DFT results

* third intermediate in the aqueous cleavage of the Si-O bond of SiF3-OGe(OH)3 (a cluster model of SiGe's oxide) by OH⁻, 3 further explicit waters, etchant at 1 mol/L, associative path; at this point: adduct: ωB97M-V/SMD//B3LYP-D4 Wiberg index of the scissile Si–O bond to the leaving group 0.34, IAO partial charge of the central Si 1.94 e, IAO charge q(O) of the leaving atom -0.81 e
* first transition state in the aqueous cleavage of the Si-O bond of Si(OH)3-OAl(OH)3⁻ (a cluster model of a silicate of Al) by HF with H3O⁺, 3 further explicit waters, etchant at 1 mol/L, its parts already together, associative path; at this point: Si-F forms: ωB97M-V/SMD//B3LYP-D4 Wiberg index of the scissile Si–O bond to the leaving group 0.76, IAO partial charge of the central Si 1.90 e, IAO charge q(O) of the leaving atom -1.07 e, forming-bond Si–F Wiberg index 0.24
* second transition state for cleavage of the Si–O bond in the SiO2 cluster model Si(OH)2F-OSi(OH)3 by H2PO4⁻ in water, 3 further explicit waters, etchant at 1 mol/L, associative path; at this point: Si-O breaks and H transfer: ωB97M-V/SMD//B3LYP-D4 Wiberg index of the scissile Si–O bond to the leaving group 0.39, IAO partial charge of the central Si 1.92 e, IAO charge q(O) of the leaving atom -0.91 e
* the third intermediate in the aqueous cleavage of the Si-O bond of Si(OH)F2-OSiH3 (a cluster model of SiO2) by acid hydrolysis with H3O⁺, 3 further explicit waters, etchant at 1 mol/L, associative path; at this point: adduct: ωB97M-V/SMD//B3LYP-D4 Wiberg index of the scissile Si–O bond to the leaving group 0.39, IAO partial charge of the central Si 1.99 e, IAO charge q(O) of the leaving atom -0.83 e